Within HSE06 hybrid DFT, pseudobrookite-type iron dititanate(0 0 1) (15.0 Å thin film) is found to have a net magnetic moment μ of 0.50 μB/atom.
Within MACE-MPA-0 (machine-learned potential), ordered Cs₀.₅Rb₀.₅Ag₃Te₂ [C2/m, no. 12] is found to have a bulk modulus B of 12 GPa.